First-principles data

Cd2PrNaS4 (P-3m1) (carriers: electrons) was studied in a thermal average over PBEsol's bands (fitted to HSE06's), where its m*_cond (electrons, HSE06 bands) equals 0.235 m_e.

Within Boltzmann equation in r2SCAN+rVV10, Cs2AgTaTe4 (P-1) (temperature: 300) is found to have a mean phonon thermal conductivity κ_ph at 300 K calculated using r2SCAN with van der Waals corrections of 0.28 W/(m K), a minimum principal component of κ_ph(300 K) from the BTE at the r²SCAN level of 0.26 W/(m K), a κ_L anisotropy (max/min) at 300 K from the r²SCAN phonon BTE of 1.15, an average phonon linewidth-to-frequency ratio at 300 K from the Boltzmann transport equation with r2SCAN of 5.81 % and an off-diagonal fraction κ_OD/κ_L at 300 K (BTE, r2SCAN) of 30.78 %.

cubic aluminum monophosphide was studied in full matrix elements in PBEsol, on HSE06's bands, where its electron mobility calculated with full electron–phonon matrix elements equals 600 cm2/V·s.

Hg2Mo2As3PSe4 (Pm) was studied in r2SCAN+rVV10, where its shear modulus of elasticity equals 22 GPa and its elastic modulus (E) equals 55 GPa.

Within r²SCAN, HfOBr2 (Imm2) is found to have an atomic volume of 25.7 Å³/atom.

Within PBE0, Cs2RbTa3O6(BO3)2 (Cm) is found to have a formation energy of -2.67 eV atom⁻¹.

cubic yttrium sesquioxide was studied in r²SCAN, where its mass density equals 5.02 g/cm3, its energy relative to the most stable decomposition products equals -550 meV/atom and its E_coh per atom equals 7.22 eV atom⁻¹. In experiments on it, the density is 5.03 g/cm³ (cubic, X-ray density) and the cohesive energy is 7.2726 eV per atom (cubic, 0 K).

Zn3Ag6Cu2Si2 (Cmmm) was studied in r²SCAN, where its formation energy equals 0.05 eV atom⁻¹.

Bi3Ba4TeO12 (R-3) was studied in r2SCAN+rVV10, for the best-conducting or the mean polarisation, where its photon energy at which the interband ε_2 reaches 1 for the best-conducting or the mean polarization equals 0.93 eV and its lowest plasmon excitation energy (polarization-averaged or polarized along the best-conducting direction) equals 0.64 eV.

carbon diselenide (Cmce) was studied in HSE06, where its calculated energy band gap equals 2.49 eV.

A (103) slab of Be2TeSe (I-42d) was studied in r2SCAN+rVV10, where its E_surf equals 0.80 J/m².

Ti2HfAl2O9 (R-3c) was studied in DD-RSH-CAM with spin-orbit coupling, where its calculated difference between the lowest direct and fundamental band gaps (E_dir − E_g) in DD-RSH-CAM equals 0.02 eV.

Within Boltzmann equation in r2SCAN+rVV10, SnAs2 (Pbam) (temperature: 300) is found to have an average phonon linewidth-to-frequency ratio at 300 K from the Boltzmann transport equation with r2SCAN of 0.57 % and an off-diagonal fraction κ_OD/κ_L at 300 K (BTE, r2SCAN) of 0.98 %.

W2HgSmO8 (P-1) was studied in r²SCAN, where its mass density equals 7.57 g/cm3 and its energy relative to the most stable decomposition products equals 33 meV/atom.

Sb2O9S2 (C2/c) was studied in r²SCAN, where its magnetic moment per atom equals 0.00 μ_B/atom.

NbGe (Cmcm) was studied in r²SCAN, where its formation energy equals -0.27 eV atom⁻¹.

Within r2SCAN+rVV10, YC (C2/m) is found to have an atomic volume of 17.9 Å³/atom.

AlCrB (Cmcm) (spin-orbit: if heavy) was studied in phonons alone in r2SCAN, at 300 K, where its resistivity due to phonon scattering at 300 K, calculated with the r2SCAN functional and any correction for spin-orbit interaction equals 29.51 μΩ cm and its electron MFP at 300 K (r²SCAN, incl. SOC correction if any) equals 12.6 nm.

Within isotropic Eliashberg theory in r2SCAN, NbZrC2 (P4/mmm) (spin-orbit: if heavy) is found to have an isotropic Eliashberg T_c of 9.6 K.

V2TiC3 (C2/m) (spin-orbit: if heavy) was studied in linear response in r2SCAN, where its electron-phonon mass enhancement parameter λ equals 0.70.

ZnAl2S4 (Fd-3m) was studied in DD-RSH-CAM with spin-orbit coupling, where its calculated difference between the lowest direct and fundamental band gaps (E_dir − E_g) in DD-RSH-CAM equals 0.00 eV.

Within r²SCAN, K2SnSi3As6 (C2/c) is found to have an atomic volume of 26.8 Å³/atom.

Within r²SCAN, Ca2LiC12As (P-3m1) is found to have a smallest principal value of the phonon-limited resistivity tensor at 300 K of 4.49 μΩ cm, a maximum-to-minimum directional resistivity ratio of 22.34, a r2SCAN electron-phonon resistivity at 77 K in the Ziman approximation of 0.50 μΩ cm, a phonon-limited temperature coefficient of resistivity α (r2SCAN, 300 K) of 0.657 % per K, a Drude relaxation time at 300 K (r2SCAN) of 35.8 fs and a Drude plasma frequency calculated with r2SCAN of 4.55 eV.

Within r2SCAN+rVV10, BaCaV2O7 (Pnma) is found to have a formation energy of -3.07 eV atom⁻¹.